Relaxed structures from a DFT study of Sb on Cd's site in Mg3CdTe4 (P-43m)

They can include metastable forms and reference structures, such as a clean host or a free molecule. Learned potentials proposed many of the starting structures, and made any amorphous part.

A periodic cell (Cd5Mg18SbTe24, charge +3), relaxed in r2SCAN+rVV10:
48
Lattice="6.4584 -6.4584 6.4584 6.4584 -6.4584 -6.4584 6.4584 12.9167 0" pbc="T T T"
Sb 12.91 6.461 -6.452
Te 8.081 -4.846 -4.842
Te 11.274 -1.671 -4.819
Te 8.1 1.672 -4.817
Te 11.282 4.847 -4.843
Mg 9.688 0.001 -3.278
Mg 9.777 -6.551 -3.165
Mg 6.374 -3.14 -3.175
Mg 12.994 3.146 -3.177
Mg 9.594 6.557 -3.166
Te 11.254 -4.796 -1.658
Te 8.13 -1.655 -1.681
Te 11.246 1.656 -1.679
Te 8.12 4.797 -1.664
Te 4.818 -4.81 -1.637
Te 14.493 -1.609 -1.605
Te 4.879 1.605 -1.604
Te 17.755 1.617 -1.605
Te 14.551 4.815 -1.64
Te 8.073 11.299 -1.606
Mg 16.057 -3.299 -0.121
Mg 3.315 3.293 -0.116
Cd 12.907 -6.379 -0.008
Mg 9.7 -3.204 0.003
Cd 6.544 -0.031 -0.001
Cd 12.832 0.028 0
Mg 9.671 3.205 0
Cd 6.472 6.375 -0.008
Cd 12.914 6.459 0.005
Mg 9.622 -9.609 0.112
Mg 9.749 9.614 0.113
Te 11.273 -8.044 1.643
Te 8.088 -4.825 1.608
Te 4.86 -1.656 1.643
Te 11.263 -1.621 1.646
Te 8.108 1.623 1.645
Te 14.512 1.66 1.641
Te 11.277 4.829 1.607
Te 8.098 8.048 1.645
Mg 9.748 -6.325 3.189
Mg 6.586 -3.168 3.188
Mg 12.899 -3.213 3.214
Mg 9.686 0.001 3.24
Mg 6.472 3.212 3.214
Mg 12.781 3.169 3.184
Mg 9.62 6.327 3.19
Te 8.073 -1.602 4.864
Te 11.304 1.598 4.865

A periodic cell (Cd5Mg18SbTe24, charge +1), relaxed in r2SCAN+rVV10:
48
Lattice="6.4584 -6.4584 6.4584 6.4584 -6.4584 -6.4584 6.4584 12.9167 0" pbc="T T T"
Sb 6.468 -6.442 -6.446
Te 11.3 -1.612 -4.788
Te 8.089 1.634 -4.795
Te 8.189 -4.719 -4.728
Te 11.188 4.749 -4.733
Mg 9.747 -6.481 -3.174
Mg 6.428 -3.164 -3.178
Mg 12.922 -3.228 -3.223
Mg 9.686 0.006 -3.214
Mg 6.459 3.239 -3.221
Mg 12.94 3.183 -3.178
Mg 9.625 6.499 -3.169
Te 8.082 -8.077 -1.639
Te 4.836 -4.824 -1.635
Te 11.299 -4.808 -1.616
Te 8.103 -1.623 -1.614
Te 14.544 -1.628 -1.621
Te 4.839 1.644 -1.617
Te 11.273 1.637 -1.615
Te 8.086 4.82 -1.611
Cd 6.473 -6.439 0.008
Cd 12.941 -6.44 0.002
Mg 3.283 -3.262 0.045
Mg 16.094 -3.278 -0.033
Mg 9.703 -3.216 0.003
Cd 6.489 0.029 0.013
Cd 12.895 -0.011 0.01
Mg 9.689 3.236 0.011
Mg 3.297 3.297 -0.021
Mg 16.095 3.276 0.037
Cd 6.462 6.456 0.021
Te 11.295 -8.086 1.616
Te 8.112 -4.82 1.63
Te 4.84 -1.616 1.634
Te 14.543 1.635 1.631
Te 11.292 4.842 1.625
Te 8.098 8.103 1.638
Te 11.282 -1.637 1.651
Te 8.107 1.653 1.656
Mg 9.755 -6.407 3.19
Mg 6.53 -3.168 3.184
Mg 9.698 0.008 3.227
Mg 12.865 3.193 3.194
Mg 9.649 6.413 3.198
Te 8.183 -8.171 4.732
Te 4.755 -4.725 4.733
Te 8.112 -1.617 4.836
Te 11.289 1.627 4.842

A periodic cell (Cd5Mg18SbTe24, charge -1), relaxed in r2SCAN+rVV10 with forces of up to 0.11 eV/Å left:
48
Lattice="6.4584 -6.4584 6.4584 6.4584 -6.4584 -6.4584 6.4584 12.9167 0" pbc="T T T"
Te 8.016 -4.884 -4.869
Te 11.268 -1.622 -4.793
Te 11.147 4.672 -4.531
Mg 9.646 -6.334 -3.256
Mg 6.583 -3.241 -3.253
Mg 12.887 -3.227 -3.214
Mg 9.69 0.053 -3.235
Mg 6.516 3.24 -3.242
Mg 13.028 3.19 -3.149
Mg 9.673 6.564 -3.148
Te 11.153 -11.029 -1.769
Te 1.857 -1.759 -1.77
Te 8.157 -8.049 -1.602
Te 11.296 -4.822 -1.597
Te 4.876 -4.748 -1.601
Te 8.114 -1.579 -1.612
Te 14.502 -1.637 -1.622
Te 11.317 1.619 -1.602
Te 4.851 1.721 -1.606
Te 8.087 4.861 -1.608
Mg 16.268 -3.119 -0.078
Cd 6.488 -6.428 -0.037
Cd 12.958 -6.446 0.022
Mg 9.697 -3.205 -0.004
Cd 6.463 0.052 -0.003
Mg 9.694 3.236 -0.033
Mg 9.675 -9.626 0.113
Mg 3.282 -3.233 0.107
Cd 12.935 0.003 0.058
Mg 3.175 3.188 0.121
Cd 6.48 6.464 0.073
Te 8.107 -4.8 1.645
Te 14.597 -4.778 1.584
Te 11.298 4.838 1.56
Te 11.349 -8.057 1.678
Te 11.285 -1.643 1.658
Te 4.846 -1.546 1.662
Te 8.115 1.667 1.655
Te 14.507 1.675 1.685
Te 8.157 8.036 1.691
Mg 9.778 -6.374 3.228
Mg 6.522 -3.128 3.208
Mg 9.695 -0.001 3.238
Mg 12.822 3.332 3.319
Mg 9.817 6.354 3.351
Te 11.306 1.579 4.842
Te 8.142 -1.62 4.861
Sb 12.263 5.817 5.831

A periodic cell (Cd5Mg18SbTe24, charge -3), relaxed in r2SCAN+rVV10 with forces of up to 0.15 eV/Å left:
48
Lattice="6.4584 -6.4584 6.4584 6.4584 -6.4584 -6.4584 6.4584 12.9167 0" pbc="T T T"
Sb 12.476 4.893 -5.95
Te 8.01 -4.782 -4.937
Te 11.232 -1.651 -4.709
Te 10.478 4.627 -3.83
Mg 13.026 3.42 -3.613
Mg 9.58 -6.285 -3.297
Mg 6.5 -3.209 -3.308
Mg 6.641 3.269 -3.28
Mg 9.704 0.091 -3.17
Mg 9.412 6.853 -2.886
Te 8.095 -8.026 -1.69
Te 11.347 -4.815 -1.671
Te 11.475 1.623 -1.678
Te 4.862 1.737 -1.706
Te 14.713 -1.726 -1.592
Te 8.075 -1.575 -1.636
Te 4.829 -4.582 -1.496
Te 7.871 4.934 -1.401
Mg 9.769 -9.663 -0.163
Mg 9.783 3.286 -0.18
Cd 6.439 -6.425 -0.067
Mg 9.714 -3.219 -0.077
Cd 13.025 -0.052 -0.064
Cd 13.014 -6.459 -0.021
Mg 16.635 -3.063 0.039
Cd 6.403 0.061 -0.023
Mg 3.198 3.24 0.037
Mg 9.46 9.848 0.09
Cd 6.305 6.605 0.218
Te 14.675 -4.811 1.518
Te 8.163 1.67 1.537
Te 14.56 1.726 1.532
Te 11.306 -8.041 1.565
Te 8.085 -4.746 1.578
Te 11.366 -1.697 1.56
Te 4.761 -1.513 1.639
Te 11.311 4.818 1.587
Te 8.266 7.937 1.74
Mg 9.727 -6.378 3.149
Mg 9.715 -0.066 3.097
Mg 6.349 -3.203 3.2
Mg 6.572 3.25 3.231
Mg 12.942 3.247 3.205
Mg 9.91 6.442 3.396
Te 8.175 -8.057 4.627
Te 8.125 -1.639 4.733
Te 11.294 1.521 4.685
Te 5.011 -4.819 4.902

A periodic cell (Cd5Mg18SbTe24, charge -2, atomic moments summing to 0.4 μB), relaxed in r2SCAN+rVV10 with forces of up to 0.13 eV/Å left:
48
Lattice="6.4584 -6.4584 6.4584 6.4584 -6.4584 -6.4584 6.4584 12.9167 0" pbc="T T T"
Te 8.04 -4.904 -4.957
Te 11.247 -1.597 -4.855
Te 11.047 4.058 -4.029
Mg 9.961 6.547 -3.452
Mg 9.654 -6.382 -3.33
Mg 6.613 -3.274 -3.298
Mg 9.71 0.13 -3.286
Mg 6.587 3.23 -3.208
Mg 13.257 2.98 -2.934
Te 11.291 -4.828 -1.671
Te 8.159 -1.58 -1.676
Te 14.495 -1.621 -1.715
Te 4.854 1.684 -1.665
Te 8.135 4.974 -1.667
Te 4.896 -4.752 -1.647
Te 8.214 -8.022 -1.55
Te 1.561 -1.47 -1.531
Te 11.361 1.478 -1.453
Mg 3.205 -3.129 -0.109
Mg 16.413 -2.902 -0.101
Cd 6.473 0.031 -0.057
Mg 9.73 3.309 -0.083
Mg 9.786 -9.71 0.035
Cd 6.46 -6.421 -0.004
Cd 12.912 -6.446 0.029
Mg 9.727 -3.205 -0.037
Mg 3.187 3.192 0.027
Cd 6.448 6.479 -0.015
Cd 12.982 -0.132 0.16
Sb 17.83 -0.36 0.364
Te 14.584 -4.749 1.489
Te 8.16 -4.81 1.614
Te 4.848 -1.585 1.575
Te 8.116 1.693 1.575
Te 11.326 4.828 1.631
Te 8.179 8.072 1.565
Te 11.335 -8.091 1.687
Te 11.267 -1.693 1.737
Te 14.543 1.686 1.657
Mg 6.536 -3.14 3.14
Mg 9.695 0.08 3.231
Mg 6.416 3.241 3.168
Mg 9.743 6.472 3.23
Mg 9.678 -6.505 3.292
Mg 13.025 3.341 3.303
Te 4.796 -4.632 4.63
Te 8.12 -1.583 4.814
Te 11.324 1.694 4.793

A periodic cell (Cd5Mg18SbTe24, atomic moments summing to 0.4 μB), relaxed in r2SCAN+rVV10:
48
Lattice="6.4584 -6.4584 6.4584 6.4584 -6.4584 -6.4584 6.4584 12.9167 0" pbc="T T T"
Te 7.945 -4.96 -4.963
Te 11.262 -1.647 -4.782
Te 8.065 1.627 -4.808
Te 11.152 4.682 -4.547
Mg 9.633 -6.36 -3.284
Mg 6.551 -3.272 -3.281
Mg 12.941 -3.211 -3.209
Mg 9.69 0.023 -3.212
Mg 6.495 3.259 -3.198
Mg 13.002 3.183 -3.11
Mg 9.657 6.539 -3.114
Te 1.86 -1.737 -1.772
Te 8.131 -8.032 -1.61
Te 4.88 -4.772 -1.608
Te 11.274 -4.797 -1.644
Te 8.108 -1.634 -1.637
Te 14.596 -1.631 -1.615
Te 11.294 1.619 -1.582
Te 4.848 1.71 -1.585
Te 8.1 4.844 -1.568
Cd 6.473 -6.434 0.019
Cd 12.909 -6.441 -0.031
Mg 9.714 -3.197 0.008
Cd 6.49 0.025 -0.023
Cd 12.934 -0.037 0.016
Mg 9.719 3.247 0.04
Cd 6.414 6.442 0.035
Mg 9.674 -9.599 0.075
Mg 3.312 -3.238 0.088
Mg 16.145 -3.231 0.056
Mg 3.168 3.182 0.097
Te 8.123 -4.794 1.643
Te 14.566 1.626 1.631
Te 8.083 8.095 1.632
Te 11.342 -8.072 1.66
Te 4.847 -1.551 1.656
Te 11.298 -1.627 1.674
Te 8.111 1.65 1.652
Te 11.315 4.85 1.664
Mg 9.802 -6.357 3.204
Mg 6.563 -3.097 3.191
Mg 12.943 3.226 3.232
Mg 9.691 6.479 3.23
Mg 9.727 0.048 3.252
Te 4.716 -4.571 4.661
Te 8.166 -1.593 4.864
Te 11.307 1.677 4.862
Sb 12.435 5.996 5.999

A periodic cell (Cd5Mg18SbTe24, charge +2, atomic moments summing to 0.6 μB), relaxed in r2SCAN+rVV10:
48
Lattice="6.4584 -6.4584 6.4584 6.4584 -6.4584 -6.4584 6.4584 12.9167 0" pbc="T T T"
Te 8.142 -4.786 -4.782
Te 11.287 -1.653 -4.811
Te 8.085 1.653 -4.81
Te 11.225 4.789 -4.783
Mg 9.688 0.001 -3.261
Mg 9.764 -6.525 -3.177
Mg 6.399 -3.158 -3.186
Mg 12.97 3.162 -3.187
Mg 9.606 6.53 -3.178
Te 11.233 -11.23 -1.675
Te 8.121 -1.646 -1.66
Te 11.254 1.646 -1.657
Te 8.137 11.232 -1.675
Te 4.827 -4.821 -1.644
Te 11.267 -4.799 -1.642
Te 14.51 -1.623 -1.615
Te 4.863 1.621 -1.613
Te 8.107 4.799 -1.646
Te 14.544 4.824 -1.645
Mg 16.072 -3.287 -0.078
Mg 3.3 3.284 -0.076
Cd 6.457 -6.457 0.001
Cd 12.909 -6.407 -0.004
Mg 9.694 -3.213 0.005
Cd 6.523 -0.011 -0.004
Cd 12.853 0.008 -0.002
Sb 19.371 0.002 0.001
Mg 9.677 3.212 0.004
Cd 6.466 6.403 -0.005
Mg 9.624 -9.624 0.079
Mg 9.745 9.627 0.079
Te 11.276 -8.063 1.633
Te 8.091 -4.827 1.613
Te 4.854 -1.641 1.631
Te 11.265 -1.629 1.645
Te 8.105 1.629 1.646
Te 14.515 1.646 1.631
Te 11.278 4.831 1.61
Te 8.093 8.067 1.633
Mg 9.74 -6.364 3.195
Mg 6.553 -3.177 3.191
Mg 12.901 -3.214 3.22
Mg 9.685 0 3.237
Mg 6.469 3.215 3.22
Mg 12.816 3.181 3.191
Mg 9.629 6.366 3.194
Te 8.083 -1.61 4.854
Te 11.291 1.607 4.853

A periodic cell (Cd5Mg18SbTe24, charge -1), relaxed in r2SCAN+rVV10:
48
Lattice="6.4584 -6.4584 6.4584 6.4584 -6.4584 -6.4584 6.4584 12.9167 0" pbc="T T T"
Sb 7.114 -6.999 -5.748
Te 11.294 -1.582 -4.807
Te 8.262 -4.477 -4.589
Te 11.073 4.688 -4.648
Mg 9.487 -6.635 -3.389
Mg 13.038 3.341 -3.276
Mg 12.846 -3.255 -3.198
Mg 9.717 0.071 -3.215
Mg 9.641 6.556 -3.165
Mg 6.359 -3.111 -3.135
Te 11.2 -4.938 -1.715
Te 14.527 -1.636 -1.674
Te 11.358 1.688 -1.657
Te 4.806 -4.784 -1.556
Te 8.113 -1.561 -1.623
Te 4.815 1.66 -1.633
Te 8.063 4.833 -1.643
Te 14.543 4.828 -1.496
Mg 9.701 -3.261 -0.079
Mg 16.22 3.144 -0.068
Cd 12.885 -6.447 -0.036
Mg 16.087 -3.242 -0.046
Cd 12.918 -0.005 -0.013
Cd 6.498 0.068 0.016
Mg 3.26 3.338 -0.048
Mg 9.716 3.254 -0.049
Cd 6.456 6.482 -0.002
Cd 6.449 -6.415 0.071
Mg 3.185 -3.132 0.091
Te 11.251 -8.074 1.602
Te 14.522 -4.832 1.623
Te 8.082 -4.733 1.643
Te 11.264 -1.651 1.596
Te 4.912 -1.608 1.627
Te 8.111 1.716 1.639
Te 14.536 1.652 1.617
Te 11.214 4.869 1.641
Te 8.098 8.075 1.628
Mg 9.692 -6.394 3.159
Mg 12.903 -3.218 3.206
Mg 9.67 0.001 3.181
Mg 12.85 3.232 3.16
Mg 6.357 -3.274 3.307
Mg 9.714 6.56 3.299
Te 14.671 4.699 4.642
Te 8.077 -1.61 4.781
Te 11.262 1.631 4.801
Te 11.375 7.987 4.909

A periodic cell (Cd5Mg18SbTe24, charge -2, atomic moments summing to 0.4 μB), relaxed in r2SCAN+rVV10 with forces of up to 0.19 eV/Å left:
48
Lattice="6.4584 -6.4584 6.4584 6.4584 -6.4584 -6.4584 6.4584 12.9167 0" pbc="T T T"
Te 8.061 -4.913 -4.959
Te 11.166 4.194 -4.262
Mg 9.9 6.457 -3.388
Mg 9.639 -6.428 -3.336
Mg 6.613 -3.29 -3.32
Mg 9.71 0.112 -3.321
Mg 6.574 3.218 -3.271
Mg 13.257 2.986 -3.033
Te 11.273 -4.874 -1.684
Te 4.873 -4.77 -1.685
Te 14.36 -1.688 -1.742
Te 8.161 -1.59 -1.707
Te 4.843 1.685 -1.716
Te 8.123 4.914 -1.68
Te 8.188 -8.054 -1.556
Te 1.547 -1.516 -1.524
Te 11.343 1.533 -1.531
Mg 16.38 -2.864 -0.218
Mg 9.729 -3.221 -0.072
Cd 6.47 0.038 -0.118
Mg 9.727 3.294 -0.072
Mg 9.64 9.721 -0.076
Mg 9.816 -9.724 0.02
Cd 6.436 -6.432 -0.038
Cd 12.927 -6.441 0.028
Sb 17.847 -0.259 0.038
Mg 3.178 3.175 -0.005
Cd 6.482 6.504 -0.014
Cd 12.925 -0.092 0.102
Te 14.617 -4.737 1.461
Te 4.848 -1.57 1.512
Te 4.776 4.858 1.543
Te 8.17 -4.841 1.574
Te 14.596 1.618 1.616
Te 8.11 1.665 1.553
Te 11.352 4.792 1.628
Te 8.257 7.947 1.621
Te 11.338 -8.093 1.679
Te 11.25 -1.685 1.693
Mg 6.603 -3.086 3.037
Mg 6.341 3.179 3.097
Mg 9.702 0.072 3.221
Mg 9.66 -6.53 3.289
Mg 13.065 3.286 3.261
Mg 9.837 6.304 3.427
Te 4.745 -4.472 4.456
Te 8.122 -1.581 4.797
Te 11.342 1.682 4.768

A periodic cell (Cd5Mg18SbTe24, charge -2, atomic moments summing to 0.4 μB), relaxed in r2SCAN+rVV10 with forces of up to 0.18 eV/Å left:
48
Lattice="6.4584 -6.4584 6.4584 6.4584 -6.4584 -6.4584 6.4584 12.9167 0" pbc="T T T"
Te 7.918 -4.902 -4.865
Te 8.149 1.658 -4.875
Te 11.239 -1.691 -4.774
Te 11.093 4.826 -4.492
Mg 9.581 -6.353 -3.265
Mg 6.424 -3.279 -3.233
Mg 9.689 0.032 -3.227
Mg 6.553 3.246 -3.223
Mg 12.903 3.242 -3.17
Mg 9.616 6.684 -3.096
Te 8.062 -1.602 -1.666
Te 8.131 -8.094 -1.606
Te 11.297 -4.822 -1.643
Te 14.638 -1.685 -1.633
Te 11.313 1.569 -1.57
Te 4.872 1.731 -1.6
Te 8.111 4.849 -1.57
Te 11.371 -11.358 -1.479
Te 4.784 -4.714 -1.432
Sb 6.707 11.327 -0.304
Cd 13.072 -6.451 -0.127
Mg 9.681 -3.193 -0.062
Mg 16.338 -3.162 0.031
Cd 6.412 -0.031 0.004
Cd 13.041 -0.05 0.02
Mg 9.732 3.223 0.023
Mg 16.185 3.182 0.017
Cd 12.913 6.451 -0.034
Mg 3.109 3.144 0.109
Cd 6.441 6.404 0.086
Mg 9.344 9.962 0.124
Te 11.446 -8.032 1.483
Te 8.047 -4.714 1.581
Te 11.336 -1.694 1.599
Te 8.102 1.605 1.628
Te 4.766 -1.58 1.685
Te 14.425 1.7 1.671
Te 11.271 4.859 1.657
Te 8.062 8.026 1.737
Mg 9.936 -6.179 2.955
Mg 9.708 -0.083 3.17
Mg 6.309 -3.281 3.288
Mg 6.495 3.22 3.251
Mg 9.783 6.529 3.336
Mg 12.79 3.43 3.499
Te 8.768 -8.321 4.085
Te 8.142 -1.721 4.742
Te 11.251 1.494 4.84

A periodic cell (Cd5Mg18SbTe24, charge -1), relaxed in r2SCAN+rVV10 with forces of up to 0.11 eV/Å left:
48
Lattice="6.4584 -6.4584 6.4584 6.4584 -6.4584 -6.4584 6.4584 12.9167 0" pbc="T T T"
Te 8.005 -4.859 -4.885
Te 11.266 -1.619 -4.799
Te 11.178 4.603 -4.442
Mg 9.62 -6.321 -3.266
Mg 6.578 -3.222 -3.257
Mg 9.695 0.081 -3.256
Mg 6.554 3.209 -3.258
Mg 12.866 -3.258 -3.235
Mg 13.085 3.136 -3.097
Mg 9.709 6.523 -3.119
Te 11.132 -11.014 -1.806
Te 1.737 -1.734 -1.724
Te 8.147 -8.024 -1.579
Te 11.277 -4.827 -1.597
Te 4.863 -4.723 -1.598
Te 14.469 -1.66 -1.646
Te 8.126 -1.565 -1.628
Te 11.324 1.601 -1.569
Te 4.841 1.73 -1.621
Te 8.095 4.837 -1.592
Mg 16.391 -3.003 -0.167
Cd 6.457 -6.41 -0.013
Mg 9.7 -3.191 -0.006
Cd 6.453 0.053 -0.028
Mg 9.713 3.235 0.001
Mg 9.712 -9.593 0.092
Cd 12.955 -6.407 0.061
Mg 3.251 -3.219 0.1
Cd 12.92 -0.041 0.064
Mg 3.171 3.209 0.104
Cd 6.474 6.454 0.057
Te 14.661 -4.731 1.528
Te 8.094 -4.776 1.645
Te 4.823 -1.526 1.643
Te 8.109 1.65 1.647
Te 14.6 1.608 1.629
Te 11.33 4.814 1.607
Te 11.324 -8.023 1.712
Te 11.287 -1.661 1.687
Te 8.167 8.009 1.679
Mg 6.501 -3.101 3.195
Mg 9.683 -0.009 3.248
Mg 12.926 3.205 3.22
Mg 9.711 -6.368 3.263
Mg 9.799 6.334 3.362
Te 11.336 1.575 4.801
Te 8.107 -1.602 4.87
Sb 12.17 5.843 5.928

A periodic cell (Cd11Mg36SbTe48, charge +1), relaxed in r2SCAN+rVV10:
96
Lattice="6.4584 12.9167 6.4584 6.4584 6.4584 -12.9167 -6.4584 12.9167 -6.4584" pbc="T T T"
Mg 0.03 16.095 -16.093
Te 1.625 17.749 -14.547
Mg 3.174 9.745 -12.887
Cd 0.007 12.928 -12.917
Mg 3.231 16.145 -12.915
Cd 0.002 19.384 -12.9
Mg 3.228 22.608 -12.905
Te 4.828 11.29 -11.293
Te 1.635 14.554 -11.284
Te -1.637 17.743 -11.286
Te 4.82 17.742 -11.286
Te 1.636 21.015 -11.279
Te 4.82 24.206 -11.284
Mg -3.169 12.959 -9.753
Mg 0.009 9.696 -9.694
Mg 3.225 12.923 -9.687
Mg 6.447 16.14 -9.699
Mg 0.006 16.156 -9.698
Mg 3.225 19.373 -9.694
Mg 6.442 22.606 -9.697
Mg 3.219 25.821 -9.688
Mg 3.166 6.502 -9.63
Mg 6.417 9.751 -9.629
Te 4.823 8.092 -8.087
Te 1.635 11.285 -8.1
Te 8.103 11.3 -8.08
Te -1.626 14.55 -8.096
Te 4.819 14.556 -8.1
Te 1.637 17.738 -8.099
Te 8.08 17.746 -8.097
Te 4.821 21.008 -8.108
Te 1.63 24.193 -8.099
Te 8.081 24.21 -8.115
Te 4.804 27.458 -8.087
Mg 3.231 3.238 -6.456
Cd 0.004 6.472 -6.458
Mg 3.222 9.699 -6.455
Cd 0.02 12.925 -6.46
Cd 6.435 12.921 -6.457
Mg 3.226 16.146 -6.464
Mg 9.62 16.09 -6.499
Mg -3.168 16.208 -6.502
Cd 0.006 19.379 -6.484
Cd 6.436 19.375 -6.468
Mg 3.23 22.6 -6.482
Mg -3.172 9.638 -6.431
Te 1.636 8.096 -4.826
Te -1.627 11.29 -4.835
Te 4.821 11.28 -4.825
Te 8.076 14.541 -4.81
Te 1.639 14.556 -4.825
Te 4.823 17.737 -4.834
Te -1.619 17.759 -4.817
Te 1.652 21.001 -4.842
Te 8.085 21.003 -4.84
Te 4.83 24.186 -4.846
Te -4.746 14.643 -4.748
Te 11.182 17.66 -4.738
Mg 0.044 3.291 -3.296
Mg -0.038 22.548 -3.299
Mg -3.23 6.471 -3.234
Mg 3.236 6.467 -3.237
Mg 0.004 9.687 -3.229
Mg 6.455 9.687 -3.236
Mg -3.174 12.881 -3.177
Mg 3.226 12.915 -3.236
Mg 0.013 16.15 -3.234
Mg 6.437 16.142 -3.233
Mg 3.233 19.363 -3.242
Te 4.836 21.004 -1.662
Te 1.722 24.119 -1.736
Te 1.629 4.834 -1.635
Te -1.642 8.101 -1.645
Te 4.822 8.098 -1.641
Te 1.633 11.284 -1.642
Te -1.628 14.571 -1.63
Te 4.813 14.55 -1.641
Te 1.636 17.748 -1.642
Te 8.074 17.728 -1.631
Te -1.632 21.013 -1.635
Cd -0.002 6.481 -0.006
Mg 3.22 9.682 -0.014
Cd -0.002 12.905 -0.005
Cd 6.454 12.916 -0.03
Mg 3.223 16.147 -0.019
Cd -0.003 19.362 -0.006
Sb -0.003 25.821 -0.007
Te 1.636 8.097 1.634
Te 4.826 11.286 1.615
Te 8.086 14.544 1.617
Te 1.624 14.567 1.622
Te 4.806 17.752 1.619
Te 1.625 21.014 1.622
Mg 3.225 6.465 3.222
Mg 3.174 12.877 3.167
Te 4.749 14.641 4.734

A periodic cell (Cd11Mg36SbTe48, charge -1), relaxed in r2SCAN+rVV10:
96
Lattice="6.4584 12.9167 6.4584 6.4584 6.4584 -12.9167 -6.4584 12.9167 -6.4584" pbc="T T T"
Te 1.556 20.948 -17.809
Mg 0.068 16.126 -16.076
Te 1.682 17.773 -14.539
Cd 0.018 12.928 -12.906
Mg -3.204 16.169 -12.927
Mg 3.241 16.164 -12.906
Cd 0.012 19.395 -12.933
Mg 3.253 22.618 -12.915
Mg 3.223 9.759 -12.846
Te 1.649 14.568 -11.267
Te -1.616 17.759 -11.286
Te 4.829 17.754 -11.278
Te 1.65 21.022 -11.278
Te 4.855 24.185 -11.257
Te 4.856 11.309 -11.228
Mg 6.57 9.65 -9.729
Mg -0.001 9.711 -9.673
Mg 3.236 12.93 -9.666
Mg -3.158 12.985 -9.72
Mg 6.439 16.139 -9.69
Mg 0.012 16.168 -9.675
Mg 3.24 19.388 -9.677
Mg 0.018 22.623 -9.685
Mg 6.506 22.573 -9.685
Mg 3.246 25.866 -9.721
Mg 3.214 6.533 -9.61
Te 4.849 8.156 -8.074
Te 1.631 11.3 -8.075
Te 8.095 11.29 -8.069
Te -1.626 14.605 -8.076
Te 4.818 14.559 -8.072
Te 8.024 17.742 -8.084
Te 1.647 17.756 -8.087
Te 4.813 21.042 -8.078
Te 1.667 24.223 -8.111
Te 8.097 24.217 -8.082
Te 4.836 27.458 -8.072
Sb 12.264 18.717 -7.095
Cd 0.014 6.477 -6.455
Mg 9.779 16.232 -6.547
Mg -3.162 9.671 -6.416
Mg 3.242 9.716 -6.441
Cd -0.02 12.936 -6.449
Cd 6.489 12.941 -6.438
Mg -3.288 16.094 -6.358
Mg 3.232 16.162 -6.445
Cd 0.011 19.39 -6.438
Cd 6.428 19.391 -6.447
Mg 3.199 22.611 -6.429
Te 8.135 14.588 -4.87
Te 1.645 8.113 -4.812
Te -1.633 11.313 -4.788
Te 4.837 11.303 -4.811
Te 1.638 14.561 -4.815
Te -1.622 17.738 -4.836
Te 4.812 17.759 -4.799
Te 1.591 21.037 -4.799
Te 8.089 21.023 -4.814
Te 4.843 24.21 -4.835
Te 11.117 17.586 -4.566
Mg 0.064 3.305 -3.252
Mg -3.281 13.032 -3.281
Mg 6.5 16.156 -3.262
Mg -3.209 6.455 -3.215
Mg 3.244 6.47 -3.225
Mg 0.002 9.71 -3.225
Mg 3.242 12.933 -3.221
Mg -0.007 16.156 -3.218
Mg -3.227 19.341 -3.233
Mg 3.197 19.402 -3.227
Mg -0.082 22.678 -3.164
Te 1.867 24.058 -1.805
Te 4.845 14.586 -1.654
Te 1.678 4.848 -1.609
Te -1.625 8.104 -1.626
Te 4.843 8.101 -1.648
Te 1.638 11.296 -1.637
Te -1.623 14.555 -1.623
Te 1.657 17.723 -1.621
Te 8.089 17.755 -1.617
Te -1.628 20.945 -1.638
Te 4.844 21.003 -1.641
Cd 0.008 6.459 0.009
Mg 3.226 9.682 -0.027
Cd 0.019 12.947 0.016
Cd 6.478 12.94 -0.034
Mg 3.232 16.116 0.032
Cd 0.017 19.351 0.008
Te 1.649 8.102 1.645
Te 4.835 11.286 1.556
Te 8.107 14.573 1.619
Te 4.835 17.762 1.622
Te 1.651 21.008 1.64
Te 1.682 14.491 1.673
Mg 3.329 12.816 3.325
Te 4.684 14.792 4.679
